DFT results

At the DFT-PBEsol level, the (110) surface plane of HfPdAgAl [F-43m] (13.6-Å-thick slab) shows a workfunction of 4.3 eV. According to DFT (LDA), the (11-20) surface of Zr4AsN2S [P-6m2] (8.4 Å film) has an electronic DOS in a window of about ±0.2 eV centered on the Fermi energy of 0.500 states/eV per atom. According to DFT (r2SCAN), F substituting for N in delta′-NbN [P63/mmc] (12.5% F) has an electronic DOS in a window of about ±0.4 eV centered on the Fermi energy of 0.323 states/eV per atom. According to HISS, the (100) surface of In3BiTe4 [I4/mmm] (15.6 Å film) has an electronic DOS in a window of about ±0.2 eV centered on the Fermi energy of 0.436 states/eV per atom. According to hybrid DFT (HSE06), a neutral B interstitial in YRhAu2 [P4/mmm] (32-atom cell) (remark: doubtful) has an electronic DOS in a window of about ±0.4 eV centered on the Fermi energy of 0.265 states/eV per atom. At the MACE-MPA-0 (machine-learned potential) level, Mg2CuNiGe2 [Ibam] shows an arithmetic mean of the Voigt and Reuss shear moduli of 30.45 GPa, a Young's modulus (Voigt–Reuss–Hill average) of 80.50 GPa, a ν_VRH of 0.322, a longitudinal wave velocity of the polycrystalline aggregate of 4.654 km/s, a S-wave velocity of the polycrystalline material of 2.386 km/s and a Debye temperature from elastic wave velocities of 313.4 K. According to DFT-PBEsol, V(In)[0] (3-fold site) in BaPtIn5 [P4/mmm] (28 atoms per supercell) has an electronic DOS in a window of about ±0.4 eV centered on the Fermi energy of 0.421 states/eV per atom. According to hybrid DFT (HSE06), the (11-20) surface of LaPdAs [P63/mmc] (8.7 Å film) (remark: doubtful: this k-mesh is coarse for a metal) has an electron affinity of 3.2 eV. According to PBEsol+D3(BJ), V(Cl)[0] (site 2 of 2) in KNaSn2Cl6 [R3] (relative to the pure elements, supercell of 40 atoms) (remark: doubtful: it includes the strain energy of another functional's geometry) has a formation enthalpy of 3.4 eV. At the DFT (r2SCAN) level, Cd substituting for In in Hf2CrIn [P4/mmm] (1 in 8) shows a lattice parameter a of 3.318 angstrom, a unit-cell edge length c of 6.884 angstrom, an average distance from the dopant site to its 14 nearest neighbors of 3.182 angstrom and a per-atom volume change ΔV/V0 of -0.088 %. According to DFT-PBEsol, the (110) surface plane of Fe4Pt [I4/m] (9.2-Å-thick slab) has an electronic DOS in a window of about ±0.2 eV centered on the Fermi energy of 0.975 states/eV per atom, a DOS spin polarization near EF of -53.72 % and a highest spin moment of any atom of 2.966 μ_B. According to DFT (r2SCAN), Al3GaN3P [Pm] has a cell volume per atom of 13 Å3/atom. At the hybrid DFT (HSE06) level, the (010) surface of BaMo2F8 [Immm] (8.3 Å film) (remark: not the ground state) shows an electron affinity of 2.9 eV. According to DFT (r2SCAN), ζ-Ti4N3 has a lattice parameter a of 2.992 angstrom and a unit-cell edge length c of 28.91 angstrom. At the HSEsol+SOC level, the (100) surface plane of AuAsO4 [I-4] (12.1-Å-thick slab) shows an electron affinity of 5.7 eV. At the r2SCAN+rVV10 level, the (100) surface plane of TiRh2Al [I4/mmm] (6.2-Å-thick slab) shows a specific surface energy of 2.6 J/m².